Simulation summary

Compound & Space group & Case & Theory & Result \\
\hline
monoclinic ZrO$_{2}$ & - & Hf-Si pair (Hf$_{Zr}$–Si$_{Zr}$), charge state -1, C1 symmetry & PBEsol at r²SCAN's lattice & mean Si–O distance (defect Si to 3 O neighbours) 1.693 Å \\
bixbyite Y$_{2}$O$_{3}$ & - & Si-vacancy pair (Si$_{Y}$–V$_{O}$), charge state +1, C1 symmetry & r2SCAN & mean Si–O distance (defect Si to 3 O neighbours) 1.733 Å; net integrated spin magnetization 0 Bohr magnetons \\
alpha-Al$_{2}$O$_{3}$ & R$\bar{3}$c & Hf-Si pair (Hf$_{Al}$–Si$_{Al}$), charge state 0, C3 symmetry & RPBE at r²SCAN's lattice & mean Si–O distance (defect Si to 3 O neighbours) 1.732 Å \\